- CoHf3Se6 in #148: r2SCAN average net Bader charge per Co atom 0.61 e, average net Bader charge per Hf atom 1.97 e, average net Bader charge per Se atom -1.09 e
- Pd2Br6Cl in C2/c: r2SCAN+rVV10 average net Bader charge per Pd atom 0.62 e, average net Bader charge per Br atom -0.16 e, average net Bader charge per Cl atom -0.27 e
- W2N in P63/mmc: r2SCAN average net Bader charge per W atom 0.75 e, average net Bader charge per N atom -1.50 e
- YAu7Ga5 in #44: r2SCAN average net Bader charge per Y atom 1.86 e, average net Bader charge per Au atom -0.65 e, average net Bader charge per Ga atom 0.54 e
- Y3Sc2S7 in #12: r2SCAN average net Bader charge per Y atom 2.00 e, average net Bader charge per Sc atom 1.82 e, average net Bader charge per S atom -1.38 e
- Na8TiP4 in #227: r2SCAN average net Bader charge per Na atom 0.80 e, average net Bader charge per Ti atom 1.48 e, average net Bader charge per P atom -1.97 e
- CaRuO3 in #148: r2SCAN average net Bader charge per Ca atom 1.59 e, average net Bader charge per Ru atom 1.83 e, average net Bader charge per O atom -1.14 e
- Ca2MnSb2 in #36: r2SCAN+rVV10 average net Bader charge per Ca atom 1.41 e, average net Bader charge per Mn atom 0.59 e, average net Bader charge per Sb atom -1.71 e
- ScPd7P2 in #139: r2SCAN average net Bader charge per Sc atom 1.68 e, average net Bader charge per Pd atom -0.24 e, average net Bader charge per P atom 0.01 e
- YRu2P2 in #139: r2SCAN average net Bader charge per Y atom 1.75 e, average net Bader charge per Ru atom -0.34 e, average net Bader charge per P atom -0.54 e
- Sc2ZrNiAg2Al3 in #38: r2SCAN average net Bader charge per Sc atom 1.57 e, average net Bader charge per Zr atom 1.46 e, average net Bader charge per Ni atom -3.07 e, average net Bader charge per Ag atom -2.05 e, average net Bader charge per Al atom 0.85 e
- NaCuHfS3 in #63: r2SCAN average net Bader charge per Na atom 0.89 e, average net Bader charge per Cu atom 0.42 e, average net Bader charge per Hf atom 2.22 e, average net Bader charge per S atom -1.18 e
- Cu2Mn3Sn(PO4)6 in #1: r2SCAN+U average net Bader charge per Cu atom 1.36 e, average net Bader charge per Mn atom 2.04 e, average net Bader charge per Sn atom 2.75 e, average net Bader charge per P atom 3.90 e, average net Bader charge per O atom -1.46 e
- ScMgPdIn in F-43m: r2SCAN average net Bader charge per Sc atom 1.39 e, average net Bader charge per Mg atom 1.47 e, average net Bader charge per Pd atom -1.80 e, average net Bader charge per In atom -1.05 e
- C10H10CdI2N10 in P-1: r2SCAN+rVV10 average net Bader charge per Cd atom 1.00 e, average net Bader charge per C atom 0.87 e, average net Bader charge per N atom -1.13 e, average net Bader charge per H atom 0.27 e, average net Bader charge per I atom -0.55 e
- Ca2MnSi2 in #12: r2SCAN average net Bader charge per Ca atom 1.34 e, average net Bader charge per Mn atom 0.27 e, average net Bader charge per Si atom -1.48 e